The (11-20) surface of wurtzite AlSb [P63mc] (6.5 Å film) was studied in rSCAN, where its theoretical smallest valence-to-conduction band gap at the same k-point equals 1.182 eV. Experiment gives bulk AlSb (F-43m) a smallest direct gap of 2.22 eV (300 K).
Within BLYP, a neutral Ta vacancy in NaTaN<sub>2</sub> [R-3m] (28-atom supercell, referenced to the pure elements) (remark: doubtful: it includes the strain energy of another functional's geometry) is found to have a formation energy of 10.36 eV.
Within PET-OMat-S (machine-learned potential), L12 AuPd<sub>3</sub> is found to have a volume per atom of 15.9 A^3/atom.
Mg replacing Cu in CuHf<sub>2</sub>Sb<sub>3</sub> [P-4m2] (sublattice concentration 1/4) was studied in PBE, where its electronic density of states near the Fermi level (within about 0.4 eV) equals 0.522 states/eV per atom.